DFT results

r²SCAN+rVV10 run on amorphous phase of La2O3, reaction La-O + H2O → La-OH + H-O of one molecule with one La-O bond, at one 2.39 Å La–O bond chosen for a low-energy product, with the attacked La bonded to 6 O and the leaving O bonded to 3 La at 105° and 106° to the bond, in the product (remark: a learned potential made the glass; other bonds change too; the molecule falls apart with no barrier; the attacked bond doesn't fully break) finished: QTAIM charge of the attacked La center = 2.12 e, AIM charge on the departing oxygen atom = -1.41 e, partial charge (Bader) on the molecule's O = -1.33 e, Bader charge on the transferred H atom = 0.63 e
r²SCAN+rVV10 run on amorphous La2Hf2O7, reaction La-O + HCl → La-Cl + H-O of one molecule with one La-O bond, at one 2.41 Å bond picked for a low transition state and for a low product, with the attacked La bonded to 6 O, and the leaving O to 1 Hf and 2 La at angles of 86° and 117° to the bond, in the product (remark: a learned potential made the glass; other bonds change too; the molecule falls apart with no barrier; the attacked bond doesn't fully break) finished: QTAIM charge of the attacked La center = 2.13 e, AIM charge on the departing oxygen atom = -1.38 e, partial charge (Bader) on the molecule's Cl = -0.76 e, Bader charge on the transferred H atom = 0.63 e